Simulation summary

Compound, Symmetry, Method, Distance between the nearest boron and nitrogen atoms [Å], Distance between the nearest iridium and boron atoms [Å], Distance between the nearest lanthanum and nitrogen atoms [Å]
LaIr2B2N, I4/mmm, DFT (r2SCAN), 1.48, 2.21, 2.76